Crystal, Space group, Functional, Mass per unit volume [g cm⁻³], Signed distance to the hull of all other phases (positive above) [meV/atom], Cohesive energy (E_coh) [eV atom⁻¹], experiment
monoclinic CaZnSiO4·H2O, "Cc, no. 9", r2SCAN+rVV10, 3.39, -9, 5.09, "density = 3.33 g/cm³ (clinohedrite, specific gravity of mineral)"